{"formula": "alpha-AlF3", "sg": "R-3c", "case": "Au on Al's site", "xc": "HSE06", "remark": "this charge state isn't settled", "shortest Au–F bond length, q = -1 [Å]": 2.09, "distance of the Au atom from the lattice site, charge -1 [Å]": 0.00, "shortest Au–F bond length, q = -2 [Å]": 2.12, "distance of the Au atom from the lattice site, charge -2 [Å]": 0.72, "shortest Au–Al bond length, q = -4 [Å]": 2.27, "distance of the Au atom from the lattice site, charge -4 [Å]": 1.49}